First-principles data

At the mBEEF level, the (001) surface of orthorhombic Cu2Al in Cmcm (10.6 Å thick) shows a work function of 4.8 eV.

At the r2SCAN+SOC level, monoclinic Lu3ScC3 in Cc shows a hole mass (harmonic mean over directions) of 0.229 m_e.

At the PBEsol level, a neutral missing Zn atom (next to 4 Ag, 2 La and 6 Zn) in monoclinic LaAg5Zn7 in C2 (calculated in a cell of 26 atoms) shows a mean outward shift of the defect site's first shell of neighbours of -0.075 Å and a largest shift of a host atom of 1.396 Å.

At the Hartree-Fock level, Cu7IrAl8O16 in C2/m (middle pair) (remark: doubtful: the cells may be in different spin or electronic states, so their differences needn't come from the stated change) shows a largest spin moment on one atom of 1.043 μB.